hexagonal Pd2Si(0001)/hexagonal GaN(0001)A stack by r2SCAN+rVV10 with HSE06 band edges (remark: this method failed a lab check: a barrier's change between two metals on one substrate) -> electron barrier 1.01 eV, hole barrier 2.19 eV
Co(0001) bonded to bixbyite-structured Sc2O3(110) by r2SCAN+rVV10 with HSE06 band edges -> electron barrier 2.32 eV
Cu(111) on HfO2(−111) (baddeleyite structure) by r2SCAN+rVV10 with HSE06 band edges -> electron barrier 2.09 eV
cubic LaRh2(111)/monoclinic Ga4GeO8(20-1) stack by r2SCAN+rVV10 with HSE06 band edges (remark: this method failed a lab check: a barrier's change between two metals on one substrate) -> electron barrier 0.333 eV, hole barrier 3.92 eV
Ir(111) on LaPO4(001) (monazite structure) by r2SCAN+rVV10 with HSE06 band edges -> electron barrier 3.80 eV
tetragonal Pd4S(100)/monoclinic Rb2PaF7(11-1) stack by r2SCAN+rVV10 with HSE06 band edges (remark: this method failed a lab check: a barrier's change between two metals on one substrate) -> electron barrier 0.560 eV, hole barrier 5.37 eV
bcc W(111)/hexagonal MgTe(10-10) stack by r2SCAN+rVV10 with HSE06 band edges (remark: this method failed a lab check: a barrier's change between two metals on one substrate) -> electron barrier 1.55 eV, hole barrier 1.56 eV
hexagonal LiPd(10-10)/orthorhombic Ba2ZnAs2(110) stack by r2SCAN+rVV10 with HSE06 band edges (remark: this method failed a lab check: a barrier's change between two metals on one substrate) -> electron barrier 0.342 eV, hole barrier 0.775 eV
marcasite-type NiSb2(110)/tetragonal AlGaAs2(112) [zincblende (110)] stack by r2SCAN+rVV10 with HSE06 band edges (remark: this method failed a lab check: a barrier's change between two metals on one substrate) -> electron barrier 1.04 eV, hole barrier 0.705 eV
W(110) on Ta2O5(111) (B-type pentoxide structure) by r2SCAN+rVV10 with HSE06 band edges -> electron barrier 1.09 eV; vs observed: W on Ta2O5 (amorphous): Schottky barrier for electrons 0.67 eV (film, effective barrier, bottom interface, CVD Ta2O5 on W, I-V temperature dependence)
bcc Na(110)/cubic BAs(110) stack by r2SCAN+rVV10 with HSE06 band edges (remark: this method failed a lab check: a barrier's change between two metals on one substrate) -> electron barrier 1.09 eV, hole barrier 0.668 eV
fcc Ag(100)/monoclinic As2S3(010) stack by r2SCAN+rVV10 with HSE06 band edges (remark: this method failed a lab check: a barrier's change between two metals on one substrate) -> electron barrier 1.07 eV, hole barrier 1.63 eV
cubic Ir(100)/zircon-type HfSiO4(101) stack by r2SCAN+rVV10 with HSE06 band edges (remark: this method failed a lab check: a barrier's change between two metals on one substrate) -> electron barrier 4.02 eV, hole barrier 3.27 eV
α-Pt2Si(101)/rhombohedral ZnPtF6(01-12) stack by r2SCAN+rVV10 with HSE06 band edges (remark: this method failed a lab check: a barrier's change between two metals on one substrate) -> electron barrier 1.37 eV, hole barrier 2.90 eV
C49 ZrSi2(010)/monoclinic Ba2ZnO3(001) stack by r2SCAN+rVV10 with HSE06 band edges (remark: this method failed a lab check: a barrier's change between two metals on one substrate) -> electron barrier 1.11 eV, hole barrier 3.36 eV
a-HfSiO4 on top of GaN by r2SCAN with hybrid band edges (remark: a learned potential made the glass; this method failed a lab check: barrier for electrons) -> electron barrier 2.92 eV
Pd–AlP(110) interface by r2SCAN with HSE06 band edges (remark: this method failed a lab check: a barrier's change between two contacts on one III–V crystal; this method failed a lab check: a barrier's change between two nitrides or other such compounds on Si or Ge) -> electron barrier 0.882 eV, hole barrier 1.38 eV
Ni2Si on GaP(110) by r2SCAN with HSE06 band edges (remark: this method failed a lab check: a barrier's change between two contacts on one III–V crystal; this method failed a lab check: a barrier's change between two nitrides or other such compounds on Si or Ge) -> electron barrier 1.17 eV, hole barrier 1.06 eV
Fm-3m Ac(100) on Pm-3m SrZrO3(100) by r2SCAN+rVV10 with HSE06 band edges (remark: this method failed a lab check: a barrier's change between two metals on one substrate) -> electron barrier 0.378 eV, hole barrier 4.47 eV
Pbcn W2C(010) on R-3m Ba2PCl(0001) by r2SCAN+rVV10 with HSE06 band edges (remark: this method failed a lab check: a barrier's change between two metals on one substrate) -> electron barrier 1.33 eV, hole barrier 0.484 eV
tetragonal Mo5Si3(100)/orthorhombic SrSi6N8(100) stack by r2SCAN+rVV10 with HSE06 band edges (remark: this method failed a lab check: a barrier's change between two metals on one substrate) -> electron barrier 1.86 eV, hole barrier 2.58 eV
P41212 Ti5Si4(100) on R-3m RbErS2(0001) by r2SCAN+rVV10 with HSE06 band edges (remark: this method failed a lab check: a barrier's change between two metals on one substrate; 4f levels left out) -> electron barrier 2.87 eV, hole barrier 0.297 eV
1L-PdSe2 contacted by PtTe2 by r2SCAN+rVV10 with HSE06 band edges (remark: this method failed a lab check: a barrier's change between two contacts, against spectra) -> electron barrier 0.764 eV, hole barrier 1.48 eV
I41md TaP(001) on Pna21 MgSiN2(100) by r2SCAN+rVV10 with HSE06 band edges (remark: this method failed a lab check: a barrier's change between two metals on one substrate) -> electron barrier 2.70 eV, hole barrier 2.89 eV
tetragonal HfH2(101)/hexagonal AlN(11-20) stack by r2SCAN+rVV10 with HSE06 band edges (remark: this method failed a lab check: a barrier's change between two metals on one substrate) -> electron barrier 2.55 eV, hole barrier 3.09 eV
hexagonal WB2(10-12)/tetragonal Ba2SnO4(001) stack by r2SCAN+rVV10 with HSE06 band edges (remark: this method failed a lab check: a barrier's change between two metals on one substrate) -> electron barrier 1.20 eV, hole barrier 3.22 eV
rhombohedral Ni3S2(10-11)/orthorhombic Cu2CdGeS4(010) stack by r2SCAN+rVV10 with HSE06 band edges (remark: this method failed a lab check: a barrier's change between two metals on one substrate) -> electron barrier 0.492 eV, hole barrier 1.21 eV
monolayer phosphorene on VS2 by r2SCAN+rVV10 with HSE06 band edges (remark: this method failed a lab check: a barrier's change between two contacts, against spectra) -> electron barrier 1.29 eV, hole barrier 0.227 eV
fcc Cu(111)/cubic BaZrO3(100) stack by r2SCAN+rVV10 with HSE06 band edges (remark: this method failed a lab check: a barrier's change between two metals on one substrate) -> electron barrier 1.46 eV, hole barrier 3.21 eV
cubic LaSn3(100)/orthorhombic GeSe(100) stack by r2SCAN+rVV10 with HSE06 band edges (remark: this method failed a lab check: a barrier's change between two metals on one substrate) -> electron barrier 0.396 eV, hole barrier 0.936 eV
tetragonal MoSi2(101)/monoclinic As2Se3(010) stack by r2SCAN+rVV10 with HSE06 band edges (remark: this method failed a lab check: a barrier's change between two metals on one substrate) -> electron barrier 1.16 eV, hole barrier 0.809 eV
WC-type MoP(0001)/TiO2(112) [I41/amd] stack by r2SCAN+rVV10 with HSE06 band edges (remark: this method failed a lab check: a barrier's change between two metals on one substrate) -> electron barrier 0.277 eV, hole barrier 3.31 eV